First-principles data

DD-PBE0 gives amorphous indium zinc oxide (1:3 In:Zn) with one O replaced by N (O site originally coordinated by three Zn (1.96, 1.96, 1.99 Å) and one In (2.18 Å), E_F at the CBM, referenced to ½N2 and ½O2) (remark: a learned potential made the glass; not checked against measurements, and a related check on crystals missed; a single hole may be bound too weakly; one site in one model; may include the glass's own relaxation) an energy of formation for charge state 0 of 4.84 eV.
r²SCAN+rVV10 on rescaled rev-vdW-DF2 geometries gives a single sulfur atom substituted into the niobium lattice 2.2 Å beneath the (110) face (remark: the same calculation in rev-vdW-DF2 missed its lab check on pure metals; a whole plane shifted sideways, so it may depend on the slab's size) a substitution energy of S for Nb (S referenced to gas-phase H2S minus H2, Nb to solid Nb) of -0.58 eV and a ΔE_seg (this site minus the equivalent site at 4.6 Å depth) of 0.05 eV.
DFT-r2SCAN predicts that intermetallic LaGaBi2 (P6/mmm) (structure optimized with r2SCAN) (remark: without dispersion, so weakly bound layers or chains may lie too far apart) has a mean Fermi velocity v_F of 7.52 ×10⁵ m/s.
RPBE//rev-vdW-DF2 gives the surface reaction CH3C(C)CHC(CH)CH3_ads → CH3C(C)CHC(C)CH3_ads + H_ads on single-crystal Ru(0001) a forward activation barrier from the adsorbed reactant of 0.17 eV.
r²SCAN+rVV10 gives the reaction Hf(NMe2)3* → Hf(NMe2)2* + NMe2* (further dissociation; following Hf(NMe2)4 → Hf(NMe2)3* + NMe2*; the grafted Hf is bonded to three O of the surface) on bare (-111) surface of monoclinic ZrO2 (cell cross-section 1.33 nm² parallel to the surface) (remark: not checked against measurements) a reaction barrier of 1.50 eV and a reverse barrier of 0.24 eV.
DFT-HSE06 predicts that the point defect Fe_i in baddeleyite-type HfO2 (charge +1, spin 3/2, about Ci symmetry, nucleus: Hf with 7 O at 2.04 to 2.24 Å, 3.8 Å from the atom with the most spin, mean of 2 alike) (remark: hardly checked against measurements for such a metal; the isotropic part lacks core polarization) has a ¹⁷⁷Hf HFC principal value A_ii (lowest in magnitude) of 1.52 MHz, an intermediate-magnitude principal value of the ¹⁷⁷Hf hyperfine tensor of 1.64 MHz and a principal component of A(¹⁷⁷Hf) with the largest absolute value of 2.15 MHz.
HSE06-D3(BJ)//r²SCAN+rVV10 gives the reaction Si-H* + HfCpCl3 → Si-Cl* + HfH(C5H5)Cl2 (HfCpCl3 = trichloro(cyclopentadienyl)hafnium) on Si(100)-(2×1), with one H on each dimer atom (1.18 nm² cell) (remark: not checked against measurements) an energy of the adsorbed products relative to the separated reactants of 0.18 eV, a net reaction energy with reactants and products at infinite separation of 0.98 eV and a by-product desorption energy of 0.80 eV.
DFT-HSE06 gives the point defect Ti_Y in trigonal YOF (using elemental reference phases for the atomic chemical potentials) (remark: a hybrid suits this metal reservoir poorly; not checked against measurements) an E_form (E_F at midgap) of 1.98 eV, a q minimizing the formation energy E_f(q) at E_F = E_g/2 above the VBM of 1 e, a defect formation energy of the +1 charge state for E_F at the valence band edge of -1.34 eV, a defect formation energy of the 0 charge state for E_F at the valence band edge of 2.75 eV and a defect formation energy of the -1 charge state for E_F at the valence band edge of 7.86 eV.